Crystal; Symmetry; System; Functional; Remark; Result
CoCl2 + N2H4 → Co(NH2NH)Cl + HCl (gas-phase protonolysis); -; -; collision-limit rate theory on PBE0-D3(BJ)//ωB97X-D3(BJ); "the same calculation in ωB97M-V missed its lab check on rates; no saddle was found, and the real rate may be far lower; the pair may be trapped as a complex"; "log10 rate constant (upper bound, cm3 molecule-1 s-1, 100 °C, high-P limit) -18.2; log10 rate constant (upper bound, cm3 molecule-1 s-1, 200 °C, high-P limit) -16.2; log10 rate constant (upper bound, cm3 molecule-1 s-1, 300 °C, high-P limit) -14.8; log10 rate constant (upper bound, cm3 molecule-1 s-1, 400 °C, high-P limit) -13.8"
an isolated pair of neutral Cr and Y atoms; -; lowest electronic state found, relative to the separate atoms; scalar-relativistic CCSD(T); not checked against measurements; "pair potential V(r) at r = 0.8 Å 305.8 eV; pair potential V(r) at r = 0.9 Å 181.0 eV; pair potential V(r) at r = 1 Å 111.2 eV; pair potential V(r) at r = 1.1 Å 68.40 eV; pair potential V(r) at r = 1.2 Å 42.29 eV; pair potential V(r) at r = 1.3 Å 26.02 eV"
amorphous In-Zn mixed oxide with a molar In-to-Zn ratio of 1:3; -; "O atom (neighbours Zn at 1.99 Å (which has 4 O), In at 2.06 Å (4 O), In at 2.18 Å (5 O), In at 2.44 Å (5 O); 2.7 Å from the defect) at an O vacancy (charge 0; the missing O was bonded to 2 In and 1 Zn; nearest metals Zn at 1.6 Å, In at 1.9 Å, In at 2.3 Å, Zn at 2.7 Å and Zn at 3.1 Å), spectral broadening 1 eV, measured ZnO peak used as the energy calibration standard"; r²SCAN with a full core hole; "such values missed their lab check; a learned potential made the glass; it may ionize in a larger cell"; "oxygen K-edge XAS onset (0.25 Mb cross-section threshold) 531.24 eV; centroid energy of the O K-edge absorption spectrum between 528 and 548 eV 538.15 eV; energy of the sole O K-edge XANES peak 536.5 eV"
isolated neutral Tc–Bi atom pair; -; head-on impact, CM-frame energies, lowest electronic state obtained; scalar-relativistic r²SCAN; "not checked against measurements; r2SCAN's free Tc atom has a configuration that isn't the lowest in CCSD(T); lacks spin-orbit coupling, which matters here"; "turning-point distance for a collision energy of 1 eV 2.064 angstrom; turning-point distance for a collision energy of 3 eV 1.971 angstrom; turning-point distance for a collision energy of 10 eV 1.792 angstrom; turning-point distance for a collision energy of 30 eV 1.565 angstrom; turning-point distance for a collision energy of 100 eV 1.272 angstrom"
gas-phase dissociation Ir(EtCp)(C2H4)⁻ → Ir(C2H4)⁻ + EtCp; -; -; ωB97M-V//ωB97X-D3(BJ); "not checked against measurements; a ground state's spin is unsure; spin-contaminated"; ΔE_diss(0 K) 4.32 eV
Mo(N(CH3)2) adsorbed on Si-terminated tetragonal MoSi2(112); -; -; RPBE//rev-vdW-DF2; the same calculation in rev-vdW-DF2 missed its lab check; formation energy referenced to solid Mo and gas-phase CH4, NH3 and H2 1.87 eV
interstitial H in amorphous In-Ga oxide (In:Ga = 2:1); -; mean over samples; HSE06 (relaxed in HSE06) + transition-state theory with r²SCAN prefactors; "a learned potential made the glass; the activation energy is too high, to judge by measurements"; "log10 of the defect diffusion coefficient in cm²/s for charge state +1 at 100 °C -18.8; log10 of the defect diffusion coefficient in cm²/s for charge state +1 at 200 °C -15.1; log10 of the defect diffusion coefficient in cm²/s for charge state +1 at 300 °C -12.7; log10 of the defect diffusion coefficient in cm²/s for charge state +1 at 400 °C -11.0"
palladium silicide Pd2Si; P-62m; substrate-free layer, 0.56 nm thick, parallel to the (10-10) plane, [1-210] transport at 300 K, 7 atomic layers, two Pd-terminated surfaces with an as-cut outer Pd–Si interlayer distance of 0.34 Å; PBEsol + non-self-consistent spin-orbit coupling on rescaled r²SCAN geometries; not checked against measurements; "G_ball/W 2.56 G₀/nm; ballistic conductance per unit cross-sectional area 0.356 ×10¹⁵ S/m²; per-area ballistic conductance ratio (G/A)/(G/A)_bulk 1.02; ratio of electrical conductivity to that of the bulk for a common constant relaxation time 0.678"